When Sc4SbTe3 (space group I4/mmm) is calculated with r2SCAN+rVV10, the scandium 3d occupation number per atom is 2.0, the occupied Sc 3d band centre relative to EF is -2.84 eV, the antimony 5s occupation number per atom is 1.6, the occupied Sb 5s band centre relative to EF is -10.24 eV, the antimony 5p occupation number per atom is 4.1 and the occupied Sb 5p band centre relative to EF is -3.24 eV.
We ran r2SCAN meta-GGA on Y2Cu2In3 (space group No. 12) and found that its indium 5p occupation number per atom is 2.4 and its occupied In 5p band centre relative to EF is -2.89 eV.
We ran r2SCAN meta-GGA on zinc-blende CdS (space group F-43m) and found that its cadmium 4d occupation number per atom is 10, its DOS-weighted average of E − E_VBM over occupied Cd 4d states is -7.54 eV, its sulfur 3p occupation number per atom is 5.2 and its DOS-weighted average of E − E_VBM over occupied S 3p states is -1.96 eV.
When CeMg5Ru2 (space group No. 138) is calculated with r2SCAN meta-GGA, the cerium 5d occupation number per atom is 2.9, the occupied Ce 5d band centre relative to EF is -2.68 eV, the cerium 4f occupation number per atom is 1.2, the occupied Ce 4f band centre relative to EF is -1.67 eV, the ruthenium 4d occupation number per atom is 7.8 and the occupied Ru 4d band centre relative to EF is -2.30 eV.
We ran r2SCAN meta-GGA on Zr3RuGa3Ge2 (space group No. 189) and found that its zirconium 4d occupation number per atom is 3.1, its occupied Zr 4d band centre relative to EF is -2.68 eV, its ruthenium 4d occupation number per atom is 7.4, its occupied Ru 4d band centre relative to EF is -2.75 eV, its gallium 4s occupation number per atom is 1.0 and its occupied Ga 4s band centre relative to EF is -7.67 eV.
We ran r2SCAN meta-GGA on MnRh3Zn4 (space group No. 123) and found that its manganese 3d occupation number per atom is 5.7, its occupied Mn 3d band centre relative to EF is -3.30 eV, its rhodium 4d occupation number per atom is 8.7, its occupied Rh 4d band centre relative to EF is -2.09 eV, its zinc 3d occupation number per atom is 10 and its occupied Zn 3d band centre relative to EF is -7.06 eV.
We ran r2SCAN meta-GGA on Lu3PtAl3Si2 (space group P-62m) and found that its aluminum 3p occupation number per atom is 2.2, its occupied Al 3p band centre relative to EF is -4.24 eV, its silicon 3p occupation number per atom is 3.0 and its occupied Si 3p band centre relative to EF is -3.55 eV.
We ran r2SCAN meta-GGA on YIr2O6 (space group P-31m) and found that its yttrium 4d occupation number per atom is 1.0, its DOS-weighted average of E − E_VBM over occupied Y 4d states is -4.52 eV, its iridium 5d occupation number per atom is 6.5, its DOS-weighted average of E − E_VBM over occupied Ir 5d states is -3.76 eV, its oxygen 2p occupation number per atom is 4.9 and its DOS-weighted average of E − E_VBM over occupied O 2p states is -4.37 eV.